{"compound": "Mo3Si4", "space_group": "I4/mmm", "system": "(001) surface, sites: 1", "method": "RPA, on RPBE's structures", "E_ads(S) from the RPA [eV]": -1.57}